Simulation summary

- ZnO, layered hexagonal, buckling suppressed by constraint, cation-site dopants Li (4.17%) and In (4.17%), stress-free, one quasi-random Zn44Li2In2O48 cell: PBEsol (remark: not checked against measurements) lattice constant a 3.422 Å, lattice constant c 4.493 Å
- bare monoclinic ZrO2(-111), surface Zr atom (bonded to 6 O, and to F of the adsorbate; 0.8 Å below the adsorbate-free surface's top heavy atom; one of 2 alike) beside reacted hexafluorobutadiene (split into C4F4 (on O and Zr) and 2 × F (on Zr)), coverage 0.75 per nm²: r²SCAN ΔSCF on r²SCAN+rVV10 geometries (remark: its lab check passed, but had no case like this; other products may be lower; less sure for a transition metal in a compound) core-level Zr 3d5/2 binding-energy shift (relative to the substrate's own line) 0.23 eV, initial-state part of the Zr 3d5/2 shift (relative to the substrate's own line) -0.02 eV, final-state (screening) part of the Zr 3d5/2 shift (relative to the substrate's own line) 0.25 eV
- heterobilayer with SnS$_{2}$ on top of polar CuInP$_{2}$Se$_{6}$, √3×√3 on 1×1 cells, rotated by 30°, the polar layer strained to fit, the polar layer's dipole towards SnS2, which lies on its side with the Cu: optB86b-vdW (remark: not checked against measurements) valence band maximum relative to the vacuum above -5.683 eV, conduction band minimum relative to the vacuum above -5.346 eV
- calcium- and silicon-codoped wurtzite AlN, with 8.33% and 8.33% of cation sites occupied, respectively, (0001) film at -2% biaxial strain, one quasi-random Al40Ca4Si4N48 cell: r²SCAN (remark: not checked against measurements) lattice constant a 3.082 Å, lattice constant c 5.105 Å
- tellurium-alloyed rutile TiO$_{2}$ containing 2 Te in place of Ti per 8 formula units, one quasi-random cell, stress-free, space group Cm, the ideal rutile cell's axes a ≤ b: PBEsol on r²SCAN+rVV10 geometries (remark: not checked against measurements) mean Born effective charge of O along a -2.95 e, mean Born effective charge of O along b -2.95 e, mean Born effective charge of O along c -3.56 e
- Ag_2/GaAs(110) (clean surface), lowest flat-lying form: r²SCAN+rVV10 shortest Ag-Ag distance within the cluster 2.66 Å, shortest distance to a surface As atom 2.58 Å, net Bader charge on the cluster 0.14 e, net Hirshfeld spin moment on the cluster 0.0 μB, adhesion energy against the free cluster frozen in this shape (positive if bound) 2.95 eV
- self-trapped-hole peroxide state (q = +2) in amorphous InGaZnO$_{4}$ quenched at 270 K/ps, on atoms within a few Å of an O site at the top of the valence band, originally bonded to Ga at 1.86 Å, Zn at 1.93 Å, In at 2.09 Å: r²SCAN (remark: a learned potential made the glass; not checked against measurements, and a related check on crystals missed; one site in one model; the holes would rather be in the valence band) transition level below conduction band (+2/0) 1.58 eV, transition level above valence band (+2/0) -0.07 eV
- HfO$_{2}$:(Lu,Ta) in the polar Pca2₁ phase, on 12.5% and 12.5% of cation sites respectively, stress-free, one quasi-random Hf24Lu4Ta4O64 cell, single domain, axis 1 the long one and 3 along the polarization as counted from fluorite: HSE06 (remark: not checked against measurements) elastic constant C44 95 GPa, elastic constant C55 84 GPa, elastic constant C66 128 GPa